We ran PBEsol+SOC on L12 TaRh3 in Pm-3m and found that its DOS within ~0.4 eV of EF is 0.606 states/eV per atom.
When indium niobate in C2/c is calculated with DFT-HSE06, the computed VBM–CBM gap is 4.2 eV.
When Au_Ir in V6IrNi in Pm-3 (sublattice concentration 1/4) is calculated with DFT-PBEsol, the DOS within ~0.4 eV of EF is 1.117 states/eV per atom.
We ran DFT-HSE06 on the (001) surface of PbTe2 in Pa-3 (7.6 Å film) (remark: doubtful: it includes the strain energy of another functional's geometry) and found that its surface energy per unit area is 0.1 J m-2.